DFT results

According to DFT-PBEsol, CsKLi<sub>2</sub>Te<sub>2</sub> in P4mm, No. 99 has a cell parameter a of 4.878 angstrom, a unit-cell edge length c of 8.109 angstrom, a ρ<sub>calc</sub> of 3.795 g/cm3 and a mean distance to the closest neighbouring atom of 3.098 angstrom.